* NbCo4Al5 [P4/mmm]: PBEsol elastic constant C33 269.7 GPa, elastic constant C44 144.0 GPa, Poisson's ratio (Voigt–Reuss–Hill average) 0.247, longitudinal sound velocity v_l (polycrystalline) 7.255 km/s, aggregate shear-wave velocity V_S 4.204 km/s, Debye characteristic temperature from elastic data 602.6 K
* MoSiTa2 [Ama2, no. 40]: HSE06 computed band gap 0.00 eV